Computed values

Cs2(AsF6)F2 (space group C2/m) was studied in DFT (r2SCAN), where its formation energy equals -2.45 eV/atom.
Mg2TiRh4Ge (space group P4/mmm) was studied in DFT (r2SCAN), where its formation energy equals -0.75 eV/atom.
Within DFT (r2SCAN), LaAcAg2Ge2 (space group P-3m1) is found to have a formation energy of -0.70 eV/atom.
Within DFT (r2SCAN), RbPuO3 (space group Pm-3m) is found to have a formation energy of -2.76 eV/atom.
Sc3IrGa2Al3 (space group P-62m) was studied in DFT (r2SCAN), where its formation energy equals -0.88 eV/atom.
Within DFT (r2SCAN), RhPd4Pt5 (space group P4/mmm) is found to have a formation energy of -0.04 eV/atom.
Within r2SCAN+rVV10, CsGeAt3 (space group R3m) is found to have a formation energy of -0.75 eV/atom.
ordered Hf1.5Ti0.5Pd (space group P4mm) was studied in DFT (r2SCAN), where its formation energy equals -0.49 eV/atom.
Rb2ZnSnF6 (space group Fm-3m) was studied in DFT (r2SCAN), where its formation energy equals -2.68 eV/atom.
Within DFT (r2SCAN), Ba2SmBiO6 (space group R-3) is found to have a formation energy of -2.62 eV/atom.
Mn3Sc3S8 (space group C2/m) was studied in DFT (r2SCAN), where its formation energy equals -1.65 eV/atom.
MgGe2Br6 (space group C2/m) was studied in r2SCAN+rVV10, where its formation energy equals -0.93 eV/atom.
Within r2SCAN+rVV10, K3Pr2ErTe6 (space group C2/m) is found to have a formation energy of -1.66 eV/atom.
Ca2Au3Sn2 (space group R-3m) was studied in DFT (r2SCAN), where its formation energy equals -0.70 eV/atom.
Na2AlUS5 (space group Cmc21) was studied in DFT (r2SCAN), where its formation energy equals -1.43 eV/atom.
Within r2SCAN+U, KCuPO4 (space group Cmce) is found to have a formation energy of -2.10 eV/atom.
NdRh4B4 (space group P4_2/nmc) was studied in DFT (r2SCAN), where its formation energy equals -0.60 eV/atom.
SrMgSn (space group P6_3/mmc) was studied in DFT (r2SCAN), where its formation energy equals -0.61 eV/atom.
Ca2UH8 (space group Immm) was studied in DFT (r2SCAN), where its formation energy equals -0.55 eV/atom.
Within DFT (r2SCAN), TaMnRu2 (space group P4/mmm) is found to have a formation energy of -0.39 eV/atom.
LaNiPt4 (space group P6/mmm) was studied in DFT (r2SCAN), where its formation energy equals -0.78 eV/atom.
Ba6BiSe2I3 (space group C2/m) was studied in r2SCAN+rVV10, where its formation energy equals -1.88 eV/atom.
Within r2SCAN+rVV10, Ba2HOBr (space group P3m1) is found to have a formation energy of -2.13 eV/atom.
Co2FeGeO6 (space group R3) was studied in r2SCAN+U, where its formation energy equals -1.55 eV/atom.
KEuCuH4 (space group P21/m) was studied in DFT (r2SCAN), where its formation energy equals -0.41 eV/atom.
CaYZn4 (space group Immm) was studied in DFT (r2SCAN), where its formation energy equals -0.37 eV/atom.
In experiments on ZrZn2 (Fd-3m), the formation enthalpy is -148 kJ/mol (298 K). Within DFT (r2SCAN), C15 ZrZn2 (space group Fd-3m) is found to have a formation energy of -0.37 eV/atom.
CaRuSb (space group P4/nmm) was studied in DFT (r2SCAN), where its formation energy equals -0.63 eV/atom.
Within DFT (r2SCAN), BaPd2InSi (space group P4/nmm) is found to have a formation energy of -0.70 eV/atom.
Within DFT (r2SCAN), Np2Ti2O5S2 (space group I4/mmm) is found to have a formation energy of -3.07 eV/atom.
Within DFT (r2SCAN), Zr2Ta4Sn3C3 (space group C2/c) is found to have a formation energy of -0.56 eV/atom.
Within DFT (r2SCAN), NbVAu (space group Fmm2) is found to have a formation energy of -0.07 eV/atom.